PBEsol at r²SCAN's lattice gives the Si_i defect in Si (charge state -1, C_2v symmetry) a d_min(Si–Si) at the defect (cell of 64 lattice sites, single k-point) of 2.282 Å.